Computed values

AM05 run on Zr2VWMn4 in R-3m finished: theoretical VBM–CBM gap = 0.00 eV
PBE+D3(BJ) run on Sn2S3Se in P3m1, +1.5% biaxial strain in the (11-20) plane finished: E_strain = 2.493 meV/atom, average of the two in-plane principal stresses (tension taken as positive) = 1.133 GPa
RPBE run on NbSi2C3 in P3m1 (remark: doubtful: the average over energy may be far from the value at the Fermi level itself, and can even change the other way) finished: electronic density of states near the Fermi level (within about 0.4 eV) = 0.304 states/eV per atom
GW (G0W0 from PBE) run on CdI2-type magnesium bromide in P-3m1 finished: theoretical smallest valence-to-conduction band gap at the same k-point = 6.609 eV [experimental value: band gap 8.2 eV]
SevenNet-l3i5 (machine-learned potential) run on Ca3MgO4 in P4/mmm finished: cell volume per atom = 13.2 Å^3/atom
DFT-PBEsol run on NiCu5 in C2/m finished: electronic density of states near the Fermi level (within about 0.2 eV) = 0.415 states/eV per atom
DFT-PBEsol run on Pt2Zn3 in P63/mmc finished: electronic density of states near the Fermi level (within about 0.2 eV) = 0.345 states/eV per atom
DFT-PBEsol run on α-tungsten trioxide in P4/nmm, under biaxial strain of -3% in the (001) plane finished: minimum optical phonon frequency ω_min at the Γ point (imaginary modes negative) = -157.4 cm-1